DFT results

bare Al(111), ordered monolayer of the alcohol C18H38O (R-OH → RO* + ½ H2, R = octadecyl), 4.84 molecules per nm², 1 per cell by rev-vdW-DF2 (remark: not checked against measurements) => surface work function prior to functionalisation 4.32 eV
amorphous Ga-Zn oxide (Ga:Zn = 5:1), Ga atom (neighbours O at 1.82, 1.84 and 1.90 Å; H at 1.80 Å; nearest metal Ga at 2.70 Å; 1.58 Å from the defect) at an O vacancy holding one H (charge 0; as H on metal; the missing O was bonded to 3 Ga and 1 Zn; nearest metals Ga at 1.6 Å, Ga at 1.9 Å, Ga at 2.0 Å, Zn at 2.6 Å and Ga at 3.5 Å) by HSE06 on r²SCAN geometries (remark: a learned potential made the glass; this form is never the stable one in HSE06) => s-like net spin within the atom's PAW radius 0.023 electrons, p component of the local spin magnetization in the PAW sphere 0.044 electrons, net spin of d character in the atom's projector augmented-wave sphere 0.020 electrons
MgO(100) (clean surface), C atom (in C5HF6O2; bonded to H and 2 C) of reacted hexafluoroacetylacetone (enol) (split into C5HF6O2 (on Mg) and H (on O)), coverage 0.71 per nm² by PBEsol ΔSCF on r²SCAN+rVV10 geometries (remark: its lab check passed, but had no case like this; other products may be lower; less sure, as electrons probably drifted into a level that the hole pulls down) => C 1s core-level binding energy (CLBE, from the surface's pre-adsorption vacuum level, aligned to one measured peak) 289.50 eV
Mo(110) (clean surface), O atom (bonded to H and Si, and to Mo of the surface) of intact adsorbed SiMe3(OH), coverage 0.89 per nm² by r²SCAN ΔSCF on r²SCAN+rVV10 geometries (remark: its lab check passed, but had no case like this) => BE(O 1s) relative to the Fermi edge with single-line experimental calibration 532.78 eV
monoclinic zirconium dioxide in P21/c, N_{O}–F_{O} complex, charge +1, spin 1/2, on the O site with 3 Zr at a mean 2.09 Å and the O site with 3 Zr at a mean 2.09 Å, about C1 symmetry, nucleus: Zr with 6 O at 2.06 to 2.30 Å and 1 N at 2.15 Å, 2.15 Å from the atom with the most spin by PBEsol on HSE06 geometries (remark: this charge is never the stable one; the isotropic part lacks core polarization) => axial hyperfine parameter b of ⁹¹Zr (defined by A∥ = a + 2b) -1.70 MHz
substitutional chlorine impurity (Cl_O) in an amorphous oxide of In and Zn in the atomic ratio 1:5, at an O site originally bonded to Zn at 1.94 Å, Zn at 1.94 Å, Zn at 2.03 Å, Zn at 2.14 Å, Fermi level at the conduction band minimum, against ½Cl2 and ½O2 by HSE06 (relaxed in HSE06) (remark: a learned potential made the glass; not checked against measurements; one site in one model; includes a lasting rearrangement of the glass) => ΔE_f (charge +1) 0.58 eV
amorphous mixed oxide of indium, gallium and zinc in the atomic proportions 10:1:1, In atom (bonded to 6 O at 2.08 to 2.35 Å), defect-free, quenched sample 6 by r²SCAN with semicore states (remark: such values missed their lab check, which had only other elements; a learned potential made the glass; the sign means little, as η is near 1) => indium-115 quadrupolar coupling C_Q -235 MHz
amorphous In-Zn oxide (In:Zn = 1:1), 15 O atoms (those within 4 Å of the defect) at an O vacancy with one H 2.2 Å away (charge -1; as H on metal; the missing O was bonded to 2 In and 1 Zn; the metals nearest to the vacant site are Zn at 1.7 Å, In at 1.7 Å, In at 1.9 Å, Zn at 3.1 Å and Zn at 3.5 Å) by r²SCAN (remark: not checked against measurements; a learned potential made the glass; it may ionize in a larger cell; metals trap two of the electrons, and in HSE06 such forms are almost never as stable as charge +1; without the cell's charged background, about 0.2 eV higher per unit of positive charge) => average O 1s XPS binding-energy shift (initial-state approximation, referenced to the same atoms without the defect) -0.10 eV
a-HfO2-coated a-InGaZn4O7, Hf atom (bonded to 6 O at 2.02 to 2.35 Å and 1 F at 2.17 Å; bonded to the added F; 2.9 Å into the amorphous HfO2 from the interface) at an O vacancy with added F (charge +1; 1.8 Å into the amorphous HfO2 from the interface) in a stack by r²SCAN ΔSCF on HSE06 geometries (remark: atoms' shifts narrowly missed their lab check; one small model of the interface; the frozen core made Hf's shifts 21% too large in test molecules) => Hf 4f binding energy shift relative to the average inside the defect-free amorphous HfO2 0.27 eV
4H-silicon carbide in P63mc, O_{i}–C_{i} complex, net spin 1 μB at charge +1 and 0 μB at charge 0 by HSE (remark: such values missed their lab check) => FWHM at 0 K of the luminescence from electron capture by a centre of charge +1 0.27 eV, luminescence band width at 0 K for capture of a hole by the defect with charge 0 0.48 eV
amorphous oxide of Ga and Zn in the atomic ratio 2:1, O atom (bonded to 2 Ga and 1 Zn; 2.60 Å from the defect) at interstitial H (charge -1; as a hydroxyl; nearest metals Zn at 2.4 Å, Ga at 2.4 Å, Ga at 2.4 Å, Zn at 2.5 Å and Ga at 2.6 Å) by HSE06 on r²SCAN geometries (remark: such values missed their lab check; a learned potential made the glass; metals trap two of the electrons; includes a lasting rearrangement of the glass) => ¹⁷O quadrupolar coupling constant C_Q 5.22 MHz
GaN(0001) with Cl at three quarters of a monolayer relative to the top Ga layer, ligand transfer Cl* + HCOOH → HCOO* + HCl, which hands HCOO to a top Ga atom (originally bonded to 3 N and 2 Cl), 1.05 nm² cell by RPBE//r²SCAN+rVV10 (remark: r2SCAN+rVV10 missed its lab check on barriers; a higher saddle may lie on the way; the polar slab has an unscreened field) => activation energy from the adsorbed state 1.19 eV, transition-state energy vs. reactants at infinite separation 1.65 eV
Pt(111) (clean surface), Mo atom (in C5MoO5; bonded to 4 C and O, and to 2 Pt of the surface) of reacted Mo(CO)6 (split into C5MoO5 (on Pt) and CO (on Pt)), coverage 0.94 per nm² by r²SCAN ΔSCF on r²SCAN+rVV10 geometries (remark: not checked against measurements; other products may be lower; less sure for a transition metal in a compound) => vacuum-referenced Mo 3d5/2 binding-energy shift from Mo bonded to 6 C in gas-phase molybdenum hexacarbonyl (using the adsorbate-free surface's work function) -1.34 eV, initial-state part of the Mo 3d5/2 shift (relative to Mo bonded to 6 C in gaseous hexacarbonylmolybdenum, after adding the adsorbate-free surface's work function) 1.44 eV, final-state (screening) part of the Mo 3d5/2 shift (relative to Mo bonded to 6 C in gaseous hexacarbonylmolybdenum, after adding the adsorbate-free surface's work function) -2.78 eV
H-terminated Ge(111) (one H per surface Ge atom), etch step (*Ge)SiH2Cl + HF(g) → *GeH + SiH2ClF(g) (HF breaking the last Si-Ge back bond), 1.25 nm² cell by transition-state theory on r²SCAN+rVV10 (remark: this method missed its lab check on barriers) => log10 of the reaction rate per free site in s⁻¹ from the gas phase at 1 Torr and 25 °C -17.0, log10 of the reaction rate per free site in s⁻¹ from the gas phase at 1 Torr and 250 °C -8.6, log10 of the reaction rate per free site in s⁻¹ from the gas phase at 1 Torr and 600 °C -4.0, log10 of the rate constant in s⁻¹ for passage from the adsorbed state through the TS at 25 °C -11.6, log10 of the rate constant in s⁻¹ for passage from the adsorbed state through the TS at 250 °C -1.7
rock salt Al0.75Sc0.25N with Zn on 8.33% of the cation sites and Hf on 8.33% of the cation sites, stress-free, one quasi-random Al28Sc12Hf4Zn4N48 cell by HSE06 on r²SCAN+rVV10 geometries (remark: this method missed its lab check) => calculated bandgap (counting any defect levels) 1.80 eV
aqueous Si–O hydrolysis (cluster: Si(GeH3)3-OH, model for: SiGe, reagent: H2O, assisting species: H3PO4), 3 further explicit waters, etchant at 1 mol/L, associative path by ωB97M-V/C-PCM//B3LYP-D4 (remark: this method missed its lab check; the change with temperature is unreliable) => base-10 logarithm of the per-bond Eyring rate in s⁻¹ at 80 °C and an etchant concentration of 1 mol L⁻¹ -1.9, base-10 logarithm of the per-bond Eyring rate in s⁻¹ at 160 °C and an etchant concentration of 1 mol L⁻¹ -1.1
SiO2 on (001)-oriented Si, Si dangling bond (backed by three Si, a centre of the Pb family) with added H near the interface, 1.0 Å into the Si from interface 1 by r²SCAN (remark: one site in one model; a lower structure may be missing; the same calculation in HSE06 missed its lab check) => energy change on passivation, with atoms exchanged with H2 molecules and the Fermi level at the centre of the silicon band gap (negative if energy is released) -1.17 eV
the reaction CH3C(C)NCCHN* → CH3C(C)NC* + HCN* on Al/Co-terminated CoAl(110) precovered with 14.3 Al per nm², 0.91 nm² cell by harmonic transition-state theory on optB88-vdW//rev-vdW-DF2 (remark: the same calculation in rev-vdW-DF2 missed its lab check on clean surfaces' barriers; an adsorbed state may be short-lived; the barrier may be too high, as the path starts above the reactants' lowest state; the surface itself rearranges; the barrier may be too low, as DFT didn't follow the whole path) => base-10 logarithm of the forward reaction rate constant in s⁻¹ at 200 °C -5.3, base-10 logarithm of the forward reaction rate constant in s⁻¹ at 300 °C -1.9, base-10 logarithm of the forward reaction rate constant in s⁻¹ at 400 °C 0.4
aqueous etching of the B–O linkage of the cluster B(OH)F-OSi(OH)3, modelling borosilicate glass, by HF2⁻ and NH4⁺, 3 further explicit waters, etchant at 1 mol/L, its parts already together, associative path by LC-ωPBE-D3(BJ)/SMD//B3LYP-D4 (remark: this method missed its lab check; no saddle was found, so a constrained structure stands in for it) => ΔG(TS3, B–O cleavage) vs. separated reactants at 25 °C 33.3 kJ/mol
V_O at the 180° domain wall parallel to (010) in the polar orthorhombic Pca2₁ phase of HfO2, with the tetragonal pattern reversed and the polar layers in register, which is locally Pbca, at +1% biaxial strain across the polar axis, charge +2, defect at (0.25, 0.75, 0.25) of the non-polar parent's cell, 3-fold O site, one defect per 53 Å² of wall by r²SCAN on r²SCAN+rVV10 geometries (remark: not checked against measurements; uncorrected for its images' field, which can attract the wall) => binding energy between defect and domain wall, E_b > 0 for attraction -0.001 eV, absolute value of the defect energy difference between the two domains 0.000 eV
decomposition of surface-bound SiFI to surface-bound SiF and I on Si-terminated ZrSi2(021) (c < a < b) by rev-vdW-DF2 (remark: this method missed its lab check) => reaction barrier measured from the adsorbed reactant 0.20 eV
aqueous conversion of [Zr(C9H6NO)(OH)3(H2O)] (distorted octahedral, singlet, ligand bound by 1 phenolic O and 1 ring N) to [Zr(C9H6NO)(OH)3(H2O)2] (octahedral, singlet, ligand bound by 1 phenolic O), balanced by liquid water; ligand, in any protonation state: 8-hydroxyquinolinate by r²SCAN-D4/SMD//B3LYP-D4 with no outer waters (remark: not checked against measurements) => standard ΔG at 25 °C 27.7 kJ/mol
amorphous phase of MgAl2O4, reaction Al-O + HF → Al-F + H-O of one molecule with one Al-O bond, at one 1.84 Å bond picked for a low transition state, with the attacked Al bonded to 5 O, and the leaving O to 2 Al and 1 Mg at angles of 94° and 141° to the bond by r²SCAN+rVV10 (remark: a learned potential made the glass; other bonds change too; the attacked bond doesn't fully break) => zero-point vibrational energy correction to the reaction energy (isolated molecule and bare glass as reactants) 0.11 eV
PZO in Pbam, point defect Co_{Zr} by r²SCAN with HSE06 band edges (remark: less sure for a partly filled d or f shell; an unsure finite-size correction; the host's gap is unsure; this method missed its lab check) => (+7/+6) CTL above the VBM 0.48 eV, (+7/+6) CTL below the CBM 3.38 eV